At the r2SCAN+rVV10 level, calcium- and tantalum-codoped Hf0.5Zr0.5O2, space group Pbcn (No. 60), cation-site fractions 3.12% Ca and 6.25% Ta (0 GPa, Zr15Hf14Ta2CaO64 quasirandom supercell, single configuration) shows an average Bader charge of Ta of 3.05 e, an average Bader charge of Hf of 2.74 e, an average Bader charge of Zr of 2.70 e, an average Bader charge of Ca of 1.59 e and an average Bader charge of O of -1.35 e.